Computed values

## acetic acid adsorbed on fluorinated rutile SnO2(110), with 4.7 terminal F and 4.7 bridging F per nm², 0.78 intact molecules per nm²
r²SCAN+rVV10 results
shortest O(adsorbate)-Sn(surface) bond length: 2.17 Å
shortest H···F hydrogen-bond distance (adsorbate O-H donor): 1.85 Å
largest adsorption-induced change in C-O bond length: -0.053 Å
largest adsorption-induced change in O-H bond length: 0.019 Å
largest C-C bond length change upon adsorption: -0.019 Å